First-principles data

| formula | case | theory | remark | single-layer 2D elastic constant C11 [N/m] | single-layer 2D elastic constant C12 [N/m] |
|---|---|---|---|---|---|
| a parallel bilayer of WGe2N4 sliding from AbBcBbA BcCaCcB to AbBcBbA CaAbAaC stacking | sites lettered from the bottom, anions in capitals | DFT (LDA) | not checked against measurements | 489.5 | 156.5 |